| Compound | Space group | Case | Functional | Remark | Result |
|---|---|---|---|---|---|
| LiBaYICl5 | P1 | - | PBEsol | - | energy of formation -2.21 eV per atom |
| cubic antiperovskite Ba3SnO | - | - | MACE-MPA-0 (machine-learned potential) | - | longitudinal speed of sound in a polycrystal 3.641 km/s; transverse speed of sound in a polycrystal 2.100 km/s; elastic Debye temperature 216.1 K |
| ScBiO4 | Cmmm | at 2 GPa | r2SCAN | - | volume 12.7 Å³ per atom |
| CaFe2BiO6 | R3 | FM state | PBEsol | doubtful | energy of formation -1.70 eV per atom |
| Ba2PBr | R-3m | - | LDA | doubtful | hole mass (harmonic mean over directions) 1.395 m_e |
| Rh3CuZn4 | Cmcm | - | PET-OMat-S (machine-learned potential) | - | energy of formation -0.36 eV per atom |
| GeH2ClI | Pna21 | - | HSE06+D3 | - | calculated smallest direct gap 4.732 eV |
| W2MoPt | R-3m | - | EAM (force field) | - | shear modulus (Hill average) 32.87 GPa; Young's modulus (Hill average) 91.82 GPa; elastic constant C11 217.3 GPa; elastic constant C12 116.0 GPa; elastic constant C13 103.7 GPa; elastic constant C33 250.1 GPa |